Relaxed structures from a DFT study of these cases:
- interstitial H in CuAl2 (I4/mcm)
- off-center H on Cu's site in CuAl2 (I4/mcm)
- interstitial H next to a vacancy of Al in CuAl2 (I4/mcm)

They can include metastable forms and reference structures, such as a clean host or a free molecule. Learned potentials proposed many of the starting structures, and made any amorphous part.

A periodic cell (Al127Cu64H), relaxed in r2SCAN:
192
Lattice="-12.0028 0 -9.6007 0 12.0028 -9.6007 12.0028 0 -9.6007" pbc="T T T"
Al 0.963 8.052 -24.007
Al -0.95 9.965 -24.007
Al -3.953 11.045 -24.001
Al 2.044 11.047 -24
Cu 0 6.012 -22.802
Cu -2.99 9.003 -22.802
Cu 3.004 9.003 -22.806
Cu -6.006 11.993 -22.8
Cu 5.998 12.001 -22.802
Al 0.954 3.962 -21.602
Al -2.04 5.045 -21.6
Al -3.957 6.962 -21.6
Al 2.05 6.959 -21.605
Al -0.948 8.054 -21.6
Al -5.04 9.956 -21.602
Al 0.962 9.964 -21.605
Al 3.957 11.045 -21.605
Al -2.043 11.052 -21.605
Cu 0.003 6.009 -20.402
Cu -2.993 9.005 -20.402
Cu 3.005 9.001 -20.405
Cu -6.015 11.992 -20.403
Al -10.007 10.997 -19.295
Al 0.94 2.047 -19.201
Al -0.96 3.97 -19.196
Al -3.956 5.046 -19.198
Al 2.044 5.042 -19.204
Al -2.043 6.959 -19.198
Al 3.96 6.959 -19.205
Al -5.032 8.042 -19.196
Al 6.951 8.042 -19.19
Al 0.963 8.052 -19.201
Al -6.955 9.942 -19.201
Al -0.95 9.965 -19.201
Al 5.045 9.959 -19.202
Al -3.96 11.046 -19.204
Al 2.045 11.047 -19.215
Al 8.045 11.047 -19.2
Cu 0.004 0.003 -18.014
Cu -3.002 3.005 -17.998
Cu 2.994 2.993 -18.006
Cu -5.997 6 -17.998
Cu 0.001 6.011 -18
Cu 5.996 5.996 -18
Cu -9 9.006 -18.014
Cu -2.991 9.004 -18
Cu 3.008 9.007 -18.002
Cu 9.006 9.006 -17.997
Cu -6.009 11.996 -18.006
Al -3.951 0.954 -16.802
Al 2.042 0.952 -16.81
Al -0.955 2.047 -16.803
Al -5.044 3.958 -16.799
Al 0.953 3.962 -16.803
Al -2.041 5.047 -16.796
Al 3.964 5.033 -16.804
Al -8.048 5.051 -16.802
Al 2.067 6.945 -16.837
Al -3.955 6.961 -16.796
Al 8.046 6.957 -16.798
Al -6.955 8.047 -16.803
Al 5.046 8.045 -16.802
Al -0.941 8.061 -16.807
Al -11.027 9.978 -16.801
Al -5.04 9.955 -16.803
Al 0.972 9.974 -16.827
Al 6.961 9.955 -16.796
Al -8.05 11.044 -16.81
Al 3.959 11.047 -16.794
Al 9.966 11.047 -16.809
Al -2.057 11.069 -16.837
Cu 0.003 0.006 -15.608
Cu -3 2.997 -15.6
Cu 2.999 2.998 -15.605
Cu -6.005 6.002 -15.6
Cu 0 6.02 -15.597
Cu 6.005 5.999 -15.601
Cu -8.996 9.005 -15.608
Cu -2.982 9.002 -15.597
Cu 2.994 9.018 -15.594
Cu 9.013 9.004 -15.601
Cu -6.004 12.002 -15.605
Cu 0.016 11.996 -15.594
Al -2.041 0.957 -14.403
Al 3.957 0.956 -14.403
Al -5.049 2.042 -14.399
Al 0.954 2.048 -14.405
Al 6.954 2.044 -14.398
Al -6.96 3.953 -14.399
Al -0.959 3.96 -14.399
Al 5.045 3.954 -14.398
Al -9.96 5.049 -14.4
Al -3.975 5.027 -14.403
Al 2.048 5.039 -14.4
Al 8.045 5.044 -14.4
Al -2.084 6.918 -14.414
Al 3.974 6.947 -14.409
Al -8.045 6.961 -14.403
Al 9.96 6.959 -14.407
Al 1.077 7.949 -14.432
Al -5.042 8.043 -14.399
Al 6.971 8.04 -14.404
Al 5.06 9.949 -14.408
Al -6.954 9.956 -14.405
Al -1.053 10.079 -14.432
Al -3.963 11.05 -14.4
Al 2.067 11.069 -14.342
H 0.057 9.059 -13.623
Cu 0 0.004 -13.205
Cu -9.012 2.996 -13.199
Cu -3.005 2.995 -13.199
Cu 2.999 2.997 -13.202
Cu 8.994 3.009 -13.199
Cu -6.007 5.997 -13.199
Cu -0.005 6.007 -13.196
Cu 6.01 5.993 -13.199
Cu -2.995 8.997 -13.196
Cu 3.044 8.98 -13.202
Al -3.965 0.952 -12.001
Al 2.043 0.956 -12.004
Al 8.042 0.957 -11.998
Al -6.973 2.029 -11.998
Al -0.952 2.05 -12.002
Al 5.045 2.044 -12.001
Al 11.035 2.061 -12.001
Al -5.058 3.944 -12.002
Al 0.962 3.964 -12.002
Al 6.955 3.954 -11.998
Al -8.05 5.037 -12.001
Al -2.052 5.034 -11.993
Al 3.957 5.041 -11.998
Al -3.968 6.95 -11.993
Al 2.059 6.964 -11.996
Al -1.098 7.905 -11.955
Al -6.952 8.05 -12.002
Al 5.062 8.034 -12.001
Al -5.038 9.964 -12.002
Al 3.94 11.013 -12.003
Al -2.038 11.061 -11.996
Cu -0.001 0.004 -10.804
Cu 5.998 -0.001 -10.798
Cu -9.013 2.987 -10.802
Cu -3.006 2.998 -10.8
Cu 2.999 2.997 -10.798
Cu 8.996 3.009 -10.797
Cu -6.004 5.996 -10.8
Cu 0 5.995 -10.789
Cu 6.01 5.996 -10.797
Cu -3.007 9.003 -10.789
Cu 3.018 8.972 -10.812
Al -8.069 0.933 -9.598
Al -2.043 0.96 -9.604
Al 3.955 0.954 -9.595
Al 9.954 0.967 -9.598
Al -5.053 2.039 -9.6
Al 0.957 2.044 -9.601
Al 6.957 2.044 -9.598
Al -6.963 3.949 -9.6
Al -0.96 3.95 -9.59
Al 5.045 3.956 -9.598
Al -3.974 5.028 -9.592
Al 2.045 5.045 -9.599
Al 3.968 6.954 -9.598
Al 0.959 8.059 -9.607
Al -0.943 9.961 -9.607
Al -2.076 6.926 -9.548
Cu 0.005 0.008 -8.402
Cu 6 0 -8.396
Cu -3.006 2.996 -8.399
Cu 3.001 2.999 -8.396
Cu 0.003 6.005 -8.397
Al -3.969 0.963 -7.203
Al 2.045 0.959 -7.193
Al -6.959 2.043 -7.211
Al -0.957 2.046 -7.202
Al 5.05 2.049 -7.196
Al -5.048 3.954 -7.199
Al 0.953 3.96 -7.195
Al -2.045 5.045 -7.197
Al 2.045 6.965 -7.208
Al -0.939 8.063 -7.214
Cu 6.01 -0.001 -6
Cu -3.003 3.004 -6
Cu 3 3.009 -6
Cu 0.002 6.013 -6
Al -2.055 0.974 -4.808
Al 3.972 0.971 -4.806
Al 0.947 2.059 -4.807
Al -0.962 3.97 -4.803
Cu -0.022 0.043 -3.601
Al 2.011 0.94 -2.402
Cu -0.03 0.017 -1.211
